When Ag on Bi's site in BiSbTe3 (space group P2/m) (an ordered alloy) is calculated with r2SCAN+rVV10, the d_min(Ag–Te), q = -2 is 2.74 Å and the displacement of Ag from the lattice site in charge state -2 is 0.89 Å.
When a silver substitutional on molybdenum (Ag_Mo) in 2H-MoTe2 (space group P6_3/mmc, hexagonal) is calculated with HSE06 (remark: this charge state isn't settled), the d_min(Ag–Te), q = -2 is 2.65 Å, the displacement of Ag from the lattice site in charge state -2 is 0.69 Å, the d_min(Ag–Te), q = -4 is 2.64 Å and the displacement of Ag from the lattice site in charge state -4 is 0.63 Å.